Calculated properties

1. monoclinic Mn2FeNi2 (C2/m): BEEF-vdW density of states within about 0.4 eV of the Fermi level 1.298 states/eV per atom, spin polarisation near the Fermi level -14.65 %, largest spin moment on one atom 2.468 μB